Computed values

Task: estimate the GW (G0W0 from PBE) result for common salt.
Answer: calculated band gap 8.0 eV
In the lab, it shows a band gap of 8.5 eV (NaCl structure, approximate value).

Task: estimate the PBEsol result for a neutral Pd-on-Se antisite (next to 3 Ta) in a sheet of PdTa2Se5 (32-atom cell) (remark: doubtful).
Answer: work function Φ 5.0 eV

Task: estimate the PBEsol result for a thin film exposing the (0001) face of tantalum disilicide (about 9 Å thick, with Sn for the outermost Si).
Answer: D(E) averaged from about 0.2 eV below to about 0.2 eV above EF 0.677 states/eV per atom

Task: estimate the MACE-MPA-0 (machine-learned potential) result for a substitutional Cd impurity at the Ga site (Cd_Ga) in rhombohedral GaInNSb (R3m) (1 in 7).
Answer: energy of substitution 1.0 eV

Task: estimate the LDA result for orthorhombic VTiGe₂Si₂(110) surface (F222) (10.3 Å film).
Answer: work function Φ 4.4 eV

Q: What does LDA give for a two-dimensional (2D) nanosheet of CdI2-type iron dibromide (P-3m1) (3 layers)?
A: The D(E) averaged from about 0.2 eV below to about 0.2 eV above EF is 1.021 states/eV per atom, the near-EF spin polarization is -100 % and the largest local spin magnetic moment μ_spin is 3.442 μB.

Q: What does PBEsol give for AlB2-type chromium diboride(11-20) surface (7.4 Å film)?
A: The surface energy is 2.8 J/m2.

Task: estimate the PET-OMat-S (machine-learned potential) result for neutral antisite W on the Te sublattice (W_Te) (next to 3 Mo) in trigonal MoWSe₂Te₂ (P3m1) (24-atom cell, from the pure elements) (remark: doubtful: it includes the strain energy of another functional's geometry).
Answer: defect formation energy 4.5 eV

Q: What does PBE give for a neutral S vacancy (site 2 of 2) in LiHS (Pcca) (48-atom cell)?
A: The average outward displacement of the defect's nearest neighbors is -1.518 angstrom and the maximum host-atom displacement is 1.518 angstrom.

Q: What does LDA give for a two-dimensional (2D) nanosheet of rhombohedral gallium monosulfide (R-3m) (1 layer)?
A: The ionization potential is 6.3 eV.
Experiment gives GaS (P63/mmc) an ionisation energy of 6.5 eV.

Task: estimate the SevenNet-l3i5 (machine-learned potential) result for a neutral vacancy on the In sublattice (V_In) in rhombohedral AlInMgO₄ (R3m) (28-atom cell, from the pure elements).
Answer: defect formation energy 8.0 eV

Q: What does PBEsol give for orthorhombic NbTi₂CN₂ (Immm)?
A: The a is 3.030 angstrom, the b-axis lattice constant is 4.297 angstrom and the c lattice constant is 9.130 angstrom.